Calculated properties

YPb2NbO6 (P4/mmm) was studied in GGA-PBEsol (remark: doubtful), where its hole effective mass (harmonic mean over directions) equals 0.705 m₀.